Simulation summary

r2SCAN+rVV10 run on AuTeCl7 (P-1) finished: Au–Cl nearest-neighbor distance = 2.29 angstrom, Te–Cl nearest-neighbor distance = 2.33 angstrom
r2SCAN+rVV10 run on K₂HgPdBr₆ (P2₁/c, No. 14) finished: average K Bader charge = 0.86 e, average Hg Bader charge = 0.66 e, average Pd Bader charge = 0.51 e, average Br Bader charge = -0.48 e
r2SCAN run on TiPt₈Cu₂ (C2/m, No. 12) finished: formation enthalpy = -0.40 eV per atom
r2SCAN run on Ta₇Mo₅ (Cmmm, No. 65) finished: density of states at the Fermi level with spin-orbit coupling = 0.78 per eV per atom